First-principles data

formula, symmetry, case, method, remark, result
Sc4Zn3Al, R-3m, "neutral Zn antisite on the Sc site (8-fold site), supercell size: 32 atoms", HSE06, -, density of states within about 0.4 eV of the Fermi energy 0.510 states/eV per atom
BaSr2Ag6, P6/mmm, -, PBEsol, -, density of states within about 0.4 eV of the Fermi energy 0.401 states/eV per atom
Pt7Ag, Fm-3m, "neutral Ag vacancy defect, supercell size: 32 atoms", TASK, -, density of states within about 0.4 eV of the Fermi energy 1.099 states/eV per atom
CoCu, P3m1, -, HSE06, -, density of states within about 0.4 eV of the Fermi energy 0.348 states/eV per atom; spin polarization P close to the Fermi level -36.26 %; largest local magnetic moment (spin contribution) 2.173 μ_B
CuGaSn3O8, Cm, "neutral O vacancy defect (site 2 of 6), supercell size: 26 atoms", v2-sregTM, -, density of states within about 0.4 eV of the Fermi energy 0.087 states/eV per atom
La2Pd2PAsO2, P4mm, "neutral La vacancy defect (site 1 of 2), supercell size: 32 atoms", HSE06, -, density of states within about 0.4 eV of the Fermi energy 0.258 states/eV per atom
Ba3MnN3, P6_3/m, "substitutional Ca impurity at the Ba site, 1 in every 12 substituted", r²SCAN+rVV10, "doubtful: the cells may be in different spin or electronic states, so their differences needn't come from the stated change", density of states within about 0.4 eV of the Fermi energy 0.356 states/eV per atom; spin polarization P close to the Fermi level 62.42 %; net magnetic moment of the simulation cell (spin only) 4.148 μ_B; largest local magnetic moment (spin contribution) 1.182 μ_B
FeZrF6, Fm-3m, "neutral Fe vacancy, 32-atom cell", r²SCAN, "doubtful: the run may have ended in a false, metastable or unconverged electronic or spin state", density of states within about 0.4 eV of the Fermi energy 0.278 states/eV per atom; spin polarization P close to the Fermi level -100 %